First-principles data

When SnAu$_{2}$Mg (Pm, monoclinic) is calculated with rMS-RPBEl (remark: doubtful: it includes the strain energy of another functional's geometry), the formation energy per atom is -0.4 eV/atom.

When SO$_{2}$ (Aea2, orthorhombic) (at 2 GPa) is calculated with rev-vdW-DF2, the min. optical phonon freq. at Γ (imag. as negative) is 80.11 1/cm.